DFT results

compound; symmetry; system; functional; remark; result
Ti3Al3C5; P63/mmc; at 5 GPa; PBEsol; -; volume 10.3 Å³/atom
hexagonal LuAl3C3; P63/mmc; -; PBE; -; volume 12.3 Å³/atom
B2 AlCo; Pm-3m; -; PBE+SOC; doubtful; average Fermi velocity 2.822 10⁵ m/s
rhombohedral Si7C6Ge; R3m; at a pressure of 4 GPa; r²SCAN+rVV10; doubtful: the k-mesh, or the interpolation on it, may be too coarse; near-Fermi-level density of states (DOS, window half-width ≈ 0.4 eV) 0.117 states/eV per atom
tetragonal In2AlNSb2; I-4m2; -; PET-MAD-S 1.6 (machine-learned potential); -; lowest zone-center optical phonon frequency (negative if imaginary) 45.45 cm-1
trigonal Cd4Hg2SSe5; P3m1; -0.8% equibiaxial strain in (11-20); Stillinger-Weber (force field); -; "strain energy per atom 1.104 meV per atom; average in-plane stress (tensile positive) -0.825 GPa"
orthorhombic Fe2CoPtNi4; Pmmm; shear strain of +0.75% between the [100] and [010] directions; PBEsol; -; magnetization M 1.28 Bohr magnetons per atom
monoclinic K3Na3Cu6As4; Cm; -1.5% equibiaxial strain in (001); PBEsol; -; "distance from Na to its farthest first-shell neighbor 3.839 Å; strain along the (001) plane normal 1.880 %"